Simulation summary

| compound | space group | system | theory | cleaving energy [J/m^2] |
|---|---|---|---|---|
| 4H-SnS2 | P63mc | sheet, 2 layers | PBE+D3(BJ) | 0.33 |
| α-SnO | P4/nmm | sheet, 3 layers | PBE+D3(BJ) | 0.58 |
| orthorhombic Sb2Se3 | - | two-dimensional crystal, thickness of 2 layers | PET-MAD-S 1.6+D3(BJ) (machine-learned potential) | 0.43 |
| Ge2SSe | #26 | two-dimensional crystal, thickness of 2 layers | rev-vdW-DF2 | 0.50 |